{"formula": "gaseous [NiI2]2", "xc": "ωB97M(2)//PBE0-D3(BJ)", "remark": "a ground state's spin is unsure", "energy of the quintet relative to the singlet [kJ/mol]": 20.3}
{"formula": "amorphous In2O3 with an O vacancy", "case": "simulation cell of 180 atoms, sample ID 4", "xc": "HISS", "remark": "a learned potential made the glass; not checked against measurements; the highest saddle's energy is only estimated", "Em (long-range, from the deepest site), q = +2 [eV]": 1.48}
{"formula": "interstitial hydrogen in amorphous indium gallium zinc oxide (In:Ga:Zn = 5:1:3)", "case": "mean over samples", "xc": "r²SCAN + transition-state theory", "remark": "a learned potential made the glass; the activation energy is too high, to judge by measurements", "log10 of the defect diffusion coefficient in cm²/s for charge state +1 at 100 °C": -19.4, "log10 of the defect diffusion coefficient in cm²/s for charge state +1 at 200 °C": -15.6, "log10 of the defect diffusion coefficient in cm²/s for charge state +1 at 300 °C": -13.1, "log10 of the defect diffusion coefficient in cm²/s for charge state +1 at 400 °C": -11.3}
{"formula": "gas-phase dissociative ionization e⁻ + C6F14 → n-C3F7⁺ + n-C3F7 + 2 e⁻", "case": "parent molecule: perfluorohexane", "xc": "PBE0-D3(BJ)//ωB97X-D3(BJ)", "minimum energy thermochemically required for the reaction at 0 K [eV]": 12.45}
{"formula": "bulk LaF3", "sg": "P-3c1", "case": "etch reaction LaF3(s) + pyridine(g) → LaF3(py)(g) (py = pyridine)", "xc": "HSE06-D3(BJ)//r²SCAN+rVV10", "remark": "only r2SCAN+rVV10 has a lab check's verdict", "overall reaction energy per atom removed [eV]": 3.31}
{"formula": "t-phase HfO2 (space group P42/nmc) with 12.5 cation% Ti", "case": "Hf28Ti4O64 SQS supercell, one configuration, matched to the polar phase's (001) plane at 0% biaxial strain, own lowest-energy orientation", "xc": "LDA", "remark": "the same calculation in r2SCAN+rVV10 missed its lab check; the tetragonal cell is distorted, and is tetragonal only on average", "mean static k value at fixed strain": 35.7, "clamped out-of-plane static dielectric constant with the c axis lying in the film plane": 44.7, "lowest principal static κ at fixed strain": 19.8, "intermediate principal clamped static permittivity ε^S": 42.5, "maximum principal static dielectric constant, strain-clamped": 44.8}
{"formula": "In-Ga-Zn oxide (amorphous, 1:1:2 metal atomic ratio)", "case": "Zn atom (bonded to 4 O; 3.31 Å from the defect) at interstitial H (charge -1; as a hydroxyl; nearest metals Zn at 2.5 Å, Zn at 2.5 Å, Zn at 2.6 Å, Ga at 2.7 Å and In at 2.8 Å)", "xc": "r2SCAN", "remark": "such values missed their lab check; a learned potential made the glass; metals trap two of the electrons, and in HSE06 such forms are almost never as stable as charge +1; includes a lasting rearrangement of the glass", "zinc-67 quadrupolar coupling C_Q [MHz]": 22.1, "asymmetry parameter η of the electric field gradient tensor": 0.78}
{"formula": "amorphous InGaZnO with metal composition In:Ga:Zn = 1:3:2 in atomic ratio", "xc": "G0W0 from r²SCAN", "remark": "a learned potential made the glass; larger cells give narrower gaps", "calculated band gap with tail states [eV]": 3.39}
{"formula": "gaseous FeCp2", "case": "name: bis(cyclopentadienyl)iron", "xc": "r²SCAN-D4//ωB97X-D3(BJ)", "ionization energy without geometry relaxation [eV]": 6.60, "IP_ad [eV]": 6.50}
{"formula": "chlorine-passivated silicon (001) surface with 2×1 periodicity", "case": "neutral Bi atom on Si's site, 2.36 nm² simulation cell", "xc": "r²SCAN+rVV10", "average Bi–host bond length for Bi in the sixth atomic layer [Å]": 2.63, "mean length of the Bi atom's bonds to the host (in the ninth atomic layer) [Å]": 2.63, "mean length of the Bi atom's bonds to the host (in the top atomic layer, without that site's Cl) [Å]": 2.72}
{"formula": "gaseous ZrF4(NH3)", "case": "name: amminetetrafluorozirconium", "xc": "ωB97X-D3(BJ)", "zero-point energy [eV]": 1.270}
{"formula": "amorphous Al2O3 with 7.2 OH per 100 Å² of surface", "case": "reaction O-H* + AlMe2(OiPr) → O-AlMe2* + iPrOH (AlMe2(OiPr) = isopropoxodimethylaluminium) at a full inhibitor layer of (dimethylamino)trimethylsilane (bound by SiMe3(NMe2) + H* → SiC3H9* + C2H7N; 2.7 per nm²), 10 Pa gas pressure, 1.11 nm² cell", "xc": "transition-state theory on HSE06-D3(BJ)//r²SCAN+rVV10", "remark": "not checked against measurements; one patch of a glass that a learned potential made; the slab has a lower form; with estimated vibrations", "−kB d ln k_des/d(1/T) of the gaseous product at 250 °C [eV]": 0.79, "log10 of the desorption rate constant of the gaseous product in s⁻¹ at 250 °C": 10.5}
{"formula": "substrate-free HfO2 film 5 cation layers thick, cut parallel to the (111) plane of the monoclinic P21/c crystal", "case": "each surface carrying 3 added NH3 per 49 Å²", "xc": "r²SCAN+rVV10", "remark": "not checked against measurements; sensitive to the arrangement of H", "vacuum-level difference ΔE_vac between the two sides (absolute value) [eV]": 0.01, "change in ionization potential relative to the bare film (from the bulk VBM, averaged over both surfaces) [eV]": -2.88}
{"formula": "adsorbate-free Co (0001) facet", "case": "surface Co atom (bonded to 9 Co, and to Cl of the adsorbate; 0.1 Å above the adsorbate-free surface's top heavy atom; one of 3 alike) beside reacted HCl (split into Cl (on Co) and H (on Co)), surface concentration Γ = 1.19 nm⁻²", "xc": "r²SCAN on r²SCAN+rVV10 geometries", "remark": "other products may be lower", "ground-state Bader charge of Co [e]": 0.12, "Bader charge of Co with the core hole (hole charge included) [e]": 0.00, "ground-state local spin moment of Co [Bohr magnetons]": 1.84, "on-site spin magnetic moment μs of Co (XPS final state, with core hole) [Bohr magnetons]": 0.52}
{"formula": "water-only wet etch step on an oxidized Ge nitride surface (cluster Ge(OH)3-NH2, Ge-N bond hydrolyzed)", "case": "3 additional explicit water molecules, pure water, associative mechanism", "xc": "ωB97M-V/SMD//B3LYP-D4", "remark": "this method missed its lab check; the change with temperature is unreliable", "activation free energy at 80 °C (largest rise from the reactants or any earlier minimum) [kJ mol⁻¹]": 54.7, "base-10 logarithm of the per-bond Eyring rate (s⁻¹) in neat water at 80 °C": 4.8, "activation free energy at 160 °C (largest rise from the reactants or any earlier minimum) [kJ mol⁻¹]": 69.3, "base-10 logarithm of the per-bond Eyring rate (s⁻¹) in neat water at 160 °C": 4.6}
{"formula": "aqueous half-reaction [CoF(H2O)5]²⁺ + e⁻ ⇌ [CoF(H2O)5]⁺", "xc": "r²SCAN-D4/SMD//B3LYP-D4 with 12 explicit outer waters", "remark": "the method's mean absolute error on like measurements is 0.30 V", "standard reduction potential E° versus the standard hydrogen electrode [V]": 1.05}
{"formula": "decomposition of chemisorbed or physisorbed Ti(NH2)I3 to surface-bound Ti(NH)I3 and H on N/Ti-terminated TiN(100)", "xc": "rev-vdW-DF2", "TS N···H distance (bond cleavage) [Å]": 1.39, "magnitude of the imaginary vibrational wavenumber at the saddle point, slab kept rigid [cm^-1]": 1475, "Bader charge on the adsorbate in the transition state (net) [e]": -0.58, "ΔZPE‡ (forward) [eV]": -0.16}
{"formula": "a-InGaZnO4 model prepared by cooling at 3 K/ps", "case": "In atom (bonded to 7 O; 3.69 Å from the defect) at interstitial H (charge +1; as a hydroxyl; nearest metals Zn at 2.4 Å, Zn at 2.4 Å, In at 2.5 Å, Ga at 2.6 Å and Ga at 2.9 Å)", "xc": "HSE06 on r²SCAN geometries", "remark": "such values missed their lab check, which had only other elements; a learned potential made the glass; includes a lasting rearrangement of the glass", "nuclear quadrupole interaction constant C_Q(¹¹⁵In) [MHz]": -150}
{"formula": "tetragonal (P42/nmc) Hf0.5Zr0.5O2 co-doped with 12.5 at.% Sc and 12.5 at.% Nb (cation basis)", "case": "zero external stress, random alloy modelled by one Hf12Zr12Sc4Nb4O64 SQS", "xc": "HSE06 on r²SCAN+rVV10 geometries", "remark": "the same calculation in r2SCAN+rVV10 missed its lab check", "ΔE relative to the polar Pca2_1 phase [meV per formula unit]": 38.0}
{"formula": "wurtzite GaN", "sg": "P63mc", "case": "interstitial Ti, charge +2, spin 1, about C3v symmetry, nucleus: Ga with 4 N at 1.93 to 2.00 Å, 3.94 Å from the atom with the most spin, mean of 3 alike", "xc": "HSE06", "remark": "the isotropic part lacks core polarization", "⁶⁹Ga principal hyperfine coupling constant (smallest in magnitude) [MHz]": -1.90, "gallium-69 hyperfine parameter along the principal axis of second-strongest coupling [MHz]": -1.94, "gallium-69 hyperfine parameter along the principal axis of strongest coupling [MHz]": -2.69}
{"formula": "(10-10) surface of AlN with one NH2 group bonded to each outermost aluminum and one hydrogen atom to each outermost nitrogen", "case": "band of the Mo-O stretch of O bonded to Mo (mixed with the bend of NH bonded to Al and Mo; the higher in wavenumber of 2 such; one mode per cell) at the reacting site after the step N-H* + MoO2Cl2 → N-MoO2Cl* + HCl, slab model with a cell area of 0.9 nm²", "xc": "PBEsol", "remark": "the product may have lower forms", "harmonic frequency ω [cm^-1]": 962}
{"formula": "single gas-phase pair of neutral Rb and Cd atoms", "case": "pair energy minus the sum of the isolated-atom energies, lowest state found", "xc": "scalar-relativistic LDA", "remark": "not checked against measurements", "interaction potential at an internuclear distance of 2.2 Å [eV]": 3.180, "interaction potential at an internuclear distance of 2.4 Å [eV]": 1.735, "interaction potential at an internuclear distance of 2.6 Å [eV]": 0.881, "interaction potential at an internuclear distance of 2.8 Å [eV]": 0.371, "interaction potential at an internuclear distance of 3 Å [eV]": 0.072, "interaction potential at an internuclear distance of 3.25 Å [eV]": -0.122}
{"formula": "MgO", "sg": "Fm-3m", "case": "vacancy of Mg next to a vacancy of O, charge -1, spin 1/2, about C4v symmetry, nucleus: Mg with 5 O at 2.02 to 2.14 Å, 3.12 Å from the atom with the most spin, mean of 4 alike", "xc": "HSE06", "remark": "the isotropic part lacks core polarization", "isotropic HFCC of magnesium-25 [MHz]": -14.9, "dipolar hyperfine constant b(²⁵Mg) with A∥ = a + 2b [MHz]": -1.51}
{"formula": "amorphous In-Ga-O with In:Ga = 3:1", "case": "In atom (bonded to 5 O; 2.70 Å from the defect) at interstitial H (charge -1; as a hydroxyl; nearest metals In at 2.7 Å, In at 2.7 Å, In at 2.7 Å, Ga at 2.8 Å and In at 3.2 Å)", "xc": "HSE06 on r²SCAN geometries", "remark": "such values missed their lab check, which had only other elements; a learned potential made the glass; metals trap two of the electrons, and in HSE06 such forms are almost never as stable as charge +1; includes a lasting rearrangement of the glass", "nuclear quadrupole interaction constant C_Q(¹¹⁵In) [MHz]": 136}